DFT results

crystal, space group, functional, result
Al4Co5Fe, P4/mmm, r2SCAN meta-GGA, mean atoms-in-molecules (AIM) charge on Fe 0.30 e; mean atoms-in-molecules (AIM) charge on Co -1.66 e; mean atoms-in-molecules (AIM) charge on Al 1.99 e
BaO4RbTa, P2_1/m, r2SCAN+rVV10, mean atoms-in-molecules (AIM) charge on Rb 0.87 e; mean atoms-in-molecules (AIM) charge on Ba 1.61 e; mean atoms-in-molecules (AIM) charge on Ta 2.71 e; mean atoms-in-molecules (AIM) charge on O -1.30 e
CaLaSeTe, R3m, r2SCAN+rVV10, mean atoms-in-molecules (AIM) charge on Ca 1.44 e; mean atoms-in-molecules (AIM) charge on La 1.55 e; mean atoms-in-molecules (AIM) charge on Te -1.44 e; mean atoms-in-molecules (AIM) charge on Se -1.55 e
Cu5Ga7Mg, Imm2, r2SCAN meta-GGA, mean atoms-in-molecules (AIM) charge on Mg 1.62 e; mean atoms-in-molecules (AIM) charge on Cu -0.25 e; mean atoms-in-molecules (AIM) charge on Ga -0.06 e
Co5SbO8, C2/c, r2SCAN+U, mean atoms-in-molecules (AIM) charge on Co 1.45 e; mean atoms-in-molecules (AIM) charge on Sb 3.01 e; mean atoms-in-molecules (AIM) charge on O -1.28 e
Ga6MgRu5, Immm, r2SCAN meta-GGA, mean atoms-in-molecules (AIM) charge on Mg 1.60 e; mean atoms-in-molecules (AIM) charge on Ru -0.75 e; mean atoms-in-molecules (AIM) charge on Ga 0.36 e
BaRh2In2, C2/m, r2SCAN meta-GGA, mean atoms-in-molecules (AIM) charge on Ba 1.27 e; mean atoms-in-molecules (AIM) charge on Rh -0.79 e; mean atoms-in-molecules (AIM) charge on In 0.16 e
ordered Rb2Sn0.5Si0.5S3, Cm, r2SCAN+rVV10, mean atoms-in-molecules (AIM) charge on Rb 0.83 e; mean atoms-in-molecules (AIM) charge on Sn 1.55 e; mean atoms-in-molecules (AIM) charge on Si 2.66 e; mean atoms-in-molecules (AIM) charge on S -1.26 e
ordered K2.75Li0.25MnO4, I-42m, r2SCAN+U, mean atoms-in-molecules (AIM) charge on K 0.85 e; mean atoms-in-molecules (AIM) charge on Li 0.90 e; mean atoms-in-molecules (AIM) charge on Mn 1.93 e; mean atoms-in-molecules (AIM) charge on O -1.13 e
Ba2CaSnSe4, P2/m, r2SCAN+rVV10, mean atoms-in-molecules (AIM) charge on Ba 1.41 e; mean atoms-in-molecules (AIM) charge on Ca 1.52 e; mean atoms-in-molecules (AIM) charge on Sn 0.95 e; mean atoms-in-molecules (AIM) charge on Se -1.32 e
BaAu12Al6, R-3m, r2SCAN meta-GGA, mean atoms-in-molecules (AIM) charge on Ba 1.38 e; mean atoms-in-molecules (AIM) charge on Au -1.06 e; mean atoms-in-molecules (AIM) charge on Al 1.89 e
N2SnSr2, Cmce, r2SCAN meta-GGA, mean atoms-in-molecules (AIM) charge on Sr 1.45 e; mean atoms-in-molecules (AIM) charge on Sn 0.59 e; mean atoms-in-molecules (AIM) charge on N -1.74 e
Ag5AuSr6, Cmmm, r2SCAN meta-GGA, mean atoms-in-molecules (AIM) charge on Sr 1.30 e; mean atoms-in-molecules (AIM) charge on Ag -1.24 e; mean atoms-in-molecules (AIM) charge on Au -1.57 e
B4Ni5Sc2, C2, r2SCAN meta-GGA, mean atoms-in-molecules (AIM) charge on Sc 1.63 e; mean atoms-in-molecules (AIM) charge on Ni -0.28 e; mean atoms-in-molecules (AIM) charge on B -0.47 e
HfO7P2, P-1, r2SCAN meta-GGA, mean atoms-in-molecules (AIM) charge on Hf 2.87 e; mean atoms-in-molecules (AIM) charge on P 3.91 e; mean atoms-in-molecules (AIM) charge on O -1.53 e
Ag5Mg4Y, P4/mmm, r2SCAN meta-GGA, mean atoms-in-molecules (AIM) charge on Y 1.56 e; mean atoms-in-molecules (AIM) charge on Mg 1.54 e; mean atoms-in-molecules (AIM) charge on Ag -1.55 e
RbInS2, C2/c, r2SCAN+rVV10, mean atoms-in-molecules (AIM) charge on Rb 0.83 e; mean atoms-in-molecules (AIM) charge on In 1.31 e; mean atoms-in-molecules (AIM) charge on S -1.07 e
Ca2PdPt3As4, P-4m2, r2SCAN meta-GGA, mean atoms-in-molecules (AIM) charge on Ca 1.47 e; mean atoms-in-molecules (AIM) charge on Pd -0.29 e; mean atoms-in-molecules (AIM) charge on Pt -0.78 e; mean atoms-in-molecules (AIM) charge on As -0.08 e
AlCo5, Cmmm, r2SCAN meta-GGA, mean atoms-in-molecules (AIM) charge on Co -0.38 e; mean atoms-in-molecules (AIM) charge on Al 1.88 e
Ca2Pd3Sb2, C2/m, r2SCAN meta-GGA, mean atoms-in-molecules (AIM) charge on Ca 1.40 e; mean atoms-in-molecules (AIM) charge on Pd -0.66 e; mean atoms-in-molecules (AIM) charge on Sb -0.41 e
N3NaUZn, P2_1/m, r2SCAN meta-GGA, mean atoms-in-molecules (AIM) charge on Na 0.85 e; mean atoms-in-molecules (AIM) charge on Zn 1.06 e; mean atoms-in-molecules (AIM) charge on U 2.49 e; mean atoms-in-molecules (AIM) charge on N -1.47 e
La2CuAuAl6, P4mm, r2SCAN meta-GGA, mean atoms-in-molecules (AIM) charge on La 1.41 e; mean atoms-in-molecules (AIM) charge on Cu -2.20 e; mean atoms-in-molecules (AIM) charge on Au -3.07 e; mean atoms-in-molecules (AIM) charge on Al 0.41 e
CuNbSe2, P6_3mc, r2SCAN meta-GGA, mean atoms-in-molecules (AIM) charge on Cu 0.43 e; mean atoms-in-molecules (AIM) charge on Nb 1.33 e; mean atoms-in-molecules (AIM) charge on Se -0.88 e
Na3Tl3PdBr8, C2/m, r2SCAN+rVV10, mean atoms-in-molecules (AIM) charge on Na 0.87 e; mean atoms-in-molecules (AIM) charge on Tl 0.68 e; mean atoms-in-molecules (AIM) charge on Pd 0.49 e; mean atoms-in-molecules (AIM) charge on Br -0.64 e